Calculated properties

Pca2₁ ZrO2 with Ce on 12.5% of the cation sites, clustered on neighbouring sites, fully relaxed Zr28Ce4O64 supercell, single-domain, x_1 along the long axis and x_3 along P, with P referenced to fluorite by HSE06 (remark: not checked against measurements) -> piezoelectric modulus e33 -1.46 C/m², piezoelectric modulus e31 -1.87 C/m², piezoelectric modulus e32 -1.76 C/m², piezoelectric modulus e15 -0.25 C/m², piezoelectric modulus e24 0.63 C/m²
gaseous ZnH(NH2), name: amidohydridozinc by ωB97X-D3(BJ) -> Hirshfeld charge q(Zn) 0.43 e, Hirshfeld net atomic charge of the lone H substituent at the central Zn -0.16 e, amido ligand charge (Hirshfeld) -0.27 e
the Σ3 (22-1)/(001)[1-10] asymmetric tilt grain boundary in CsCl-type RhAl by r2SCAN + Landauer transport (remark: this method missed its lab check on pure metals' clean boundaries) -> areal resistance 3.84 fΩ m², ⟨R⟩ for electrons impinging from the (22-1) grain 60.9 %, ⟨R⟩ for electrons impinging from the (001) grain 65.1 %, ballistic Landauer conductance per unit area 0.1642 ×10¹⁵ S/m²
loss of one H from SiH2OC(CH3)(CHC(CH3)(O))* to form SiHOC(CH3)(CHC(CH3)(O))* and H* on mixed Ni/Si-terminated NiSi(111) by harmonic transition-state theory on r2SCAN+rVV10//rev-vdW-DF2 (remark: the same calculation in rev-vdW-DF2 missed its lab check on barriers; the barrier may be too low, as DFT didn't follow the whole path) -> log10(k1/s⁻¹), forward step, T = 200 °C 7.7, log10(k1/s⁻¹), forward step, T = 300 °C 8.6, log10(k1/s⁻¹), forward step, T = 400 °C 9.2, base-10 logarithm of the per-site reverse rate constant in s⁻¹ at 300 °C and unit coverages 4.9